tetragonal In₂Ga₂AlAs₅ (space group I4̄m2, #119); WC; calculated min. direct gap 0.267 eV